Computed values

r2SCAN run on Cs4Cd2Br3Cl5 (Pm) finished: cell volume per atom = 39.0 A^3/atom
r²SCAN+U run on MnZrF6 (#74) finished: cell volume per atom = 22.0 A^3/atom
r2SCAN run on Ni5Zn2Ge (#25) finished: cell volume per atom = 11.3 A^3/atom
PBE run on CrMnB4 (#187) finished: cell volume per atom = 7.9 A^3/atom
r²SCAN+U run on Co6O(PO4)4 (#2) finished: cell volume per atom = 11.8 A^3/atom
PBE run on GaSBr (#77) finished: cell volume per atom = 34.9 A^3/atom
r²SCAN+rVV10 run on Mn2BeAs2 (P42/nmc) finished: cell volume per atom = 17.7 A^3/atom
r2SCAN run on Nb2CrB6 (P6/mmm) finished: cell volume per atom = 8.8 A^3/atom